First-principles data

gas-phase ligand-exchange reaction NbHCl<sub>4</sub> + AlH<sub>3</sub> → NbH<sub>2</sub>Cl<sub>3</sub> + AlH<sub>2</sub>Cl; r2SCAN-D4//ωB97X-D3(BJ) (remark: not checked against measurements); enthalpy of reaction at 298 K: -23.1 kJ/mol
tungsten in Im-3m, molybdenum atoms randomly occupying tungsten lattice sites, concentration of 6.0 per 100 host sites; PBEsol; typical spacing from one molybdenum atom to the closest other molybdenum atom: 3.22 Å; typical nearest-neighbor distance from Mo to W: 2.72 Å; typical spacing from one tungsten atom to the closest other tungsten atom: 2.72 Å
amorphous In-Ga-Zn oxide (In:Ga:Zn = 3:1:1), O atom (bonded to 2 In and 2 Zn; 2.36 Å from the defect) at an O vacancy with one H 2.7 Å away (charge -1; as H on metal; the missing O was bonded to 4 In; the metals nearest to the vacant site are In at 1.9 Å, In at 2.3 Å, In at 2.6 Å, In at 2.7 Å and In at 2.8 Å); r2SCAN (remark: such values missed their lab check; a learned potential made the glass; it may ionize in a larger cell; metals trap two of the electrons, and in HSE06 such forms are almost never as stable as charge +1; the sign means little, as η is near 1); C_Q(¹⁷O): -1.96 MHz; EFG asymmetry parameter η: 1
CO adsorbed on the clean Nb(110) surface, molecular adsorbate, areal density 0.81 nm⁻²; r2SCAN+rVV10; shortest adsorbate–surface O–Nb distance: 2.27 Å; shortest adsorbate–surface C–Nb distance: 2.03 Å; largest C-O bond length change, adsorbed minus free molecule: 0.214 Å